Computed values

According to r2SCAN+rVV10, without spin-orbit coupling, over all directions, BaPbS2 (space group R-3m, rhombohedral) has an effective mass of electrons of 0.34 m0. When Si3N4 (amorphous) is measured, the electron mass is 0.5 m_e (film, approximate value). According to r2SCAN+rVV10, gamma-Si3N4 (space group Fd-3m) has an effective mass of electrons of 0.40 m0. At the r2SCAN+rVV10 level, ordered K0.5Na1.5SrTeI2 (space group C2/m, monoclinic) shows an effective mass of electrons of 0.74 m0. At the r2SCAN+rVV10 level, Cs5HI4 (space group P4/m, tetragonal) shows an effective mass of electrons of 0.68 m0. At the HSE06 with spin-orbit coupling where it matters, over all directions level, Ga4Sb2O9 (space group Pbam, orthorhombic) (carriers: electrons) shows an effective mass of electrons of 0.68 m0. According to HSE06 with spin-orbit coupling where it matters, over all directions, Ga5IrSi3O15 (space group P21/m, monoclinic) (carriers: electrons) has an effective mass of electrons of 0.40 m0. According to r2SCAN, BeSiN2 (space group P41212, tetragonal) has an effective mass of electrons of 0.50 m0. At the r2SCAN+rVV10, without spin-orbit coupling, over all directions level, NaAlS2 (space group R-3m, rhombohedral) shows an effective mass of electrons of 0.43 m0. At the r2SCAN+rVV10 level, LiZnSnSbO6 (space group R3, rhombohedral) shows an effective mass of electrons of 0.31 m0. According to r2SCAN+rVV10, InBrCl2 (space group C2/c) has an effective mass of electrons of 0.51 m0. At the r2SCAN+U, without spin-orbit coupling, over all directions level, Zn6Ni23FeO30 (space group Cm) shows an effective mass of electrons of 0.31 m0. According to r2SCAN+rVV10, without spin-orbit coupling, over all directions, LiAlS2 (space group R-3m, rhombohedral) has an effective mass of electrons of 0.51 m0.